Calculations on the initial complex formed between NbF5 and H2O2 in the gas phase before protolytic cleavage to Nb(OOH)F4 and HF (spin multiplicity 1) with PBE0-D3(BJ)//ωB97X-D3(BJ) (remark: not checked against measurements) yield a relative enthalpy at 298 K (vs. separated reactants) of -64.6 kJ/mol.

With HSE06-D3(BJ)//r2SCAN+rVV10, we obtain for the reaction O-H* + RuO4 → O-RuO3(OH)* on a-Si2N2O with mixed termination (1.7 NH2 + 3.4 OH + 3.4 NH per nm²) (A = 1.18 nm² per cell) (remark: not checked against measurements; its edge-sharing tetrahedra may be unusually reactive; its electronic state is in doubt; one patch of a glass that a learned potential made; the slab has a lower form) an adsorbed-product state energy with respect to the isolated reactants of 0.30 eV.

Calculations on an isolated pair of neutral Te and I atoms (lowest electronic state found, spin-unrestricted) with scalar-relativistic CCSD(T) (remark: unlike r2SCAN's) yield a difference between the numbers of majority- and minority-spin electrons at 0.9 Å of 3.

Calculations on the etch step (*O)3Si(OH) + H2O(g) + NH3(g) → (*O)2Si(OH)2 + *OH + NH3(g) (H2O breaking the Si-O back bond, with NH3 as the proton's relay) on α-cristobalite SiO2(101) with 4.9 single silanols per nm² (1.63 nm² cell) with HSE06-D3(BJ)//r2SCAN+rVV10 with a ωB97M-V cluster correction (remark: r2SCAN+rVV10 missed its lab check on barriers; a better way to the gas may need less) yield an overall barrier height (greatest energy of any state above any preceding one, desorption steps included) of 1.47 eV.